DFT results

aqueous cleavage of the Si-Si bond of SiH3-SiH3 (a cluster model of silicon) by OH⁻ with N(CH3)4⁺, 3 further explicit waters, etchant at 1 mol/L, its parts already together, associative path by LC-ωPBE-D3(BJ)/SMD//B3LYP-D4 (remark: this method missed its lab check) => Gibbs energy of the reactant complex relative to the separated reactants (25 °C) 21.0 kJ/mol, Gibbs energy of the first transition state relative to the separated reactants (Si-O forms, 25 °C) 46.0 kJ/mol, Gibbs energy of the first intermediate relative to the separated reactants (adduct, 25 °C) 36.7 kJ/mol, Gibbs energy of the second transition state relative to the separated reactants (Si-Si breaks, 25 °C) 44.8 kJ/mol, Gibbs energy of the second intermediate relative to the separated reactants (with the bond broken and a new group on the center, 25 °C) 38.1 kJ/mol, Gibbs energy of the third transition state relative to the separated reactants (H transfer, 25 °C) 36.4 kJ/mol